Simulation summary

| crystal | symmetry | system | theory | result |
|---|---|---|---|---|
| zinc-blende beryllium polonide(110) slab | F4̄3m | 8.2 Å slab | LAK | ionization potential 4.85 eV |
| Ba₂MgF₆(101̄0) slab | P3̄m1 | 5.0 Å slab | HSE12+SOC | computed band gap 6.78 eV |
| Ti₁₀Sn₇ | P3̄1m | - | DFT (r2SCAN) | density of states within about 0.4 eV of the Fermi energy 0.820 states/eV per atom |
| VZnCd₂Ga₃ | C2/m | - | PET-MAD-S 1.6 (machine-learned potential) | bulk elastic modulus 84 GPa |
| potassium tetrahydroborate (KBH₄) | P4₂/nmc | (100) slab, 4.6 Å slab | DFT (r2SCAN) | computed minimum vertical band gap 6.262 eV |
| Ru₂Rh₃CoAl₆ | I4/mmm | v(Rh)× center (8-fold site), supercell size: 24 atoms, reference: pure elements | DFT (r2SCAN) | formation energy 2.93 eV |
| In₆AsSb₅ | Amm2 | - | hybrid DFT (HSE06) | density of states within about 0.4 eV of the Fermi energy 0.286 states/eV per atom |
| In₄S₃Se₃ | C2 | - | HSEsol | computed band gap 0.54 eV |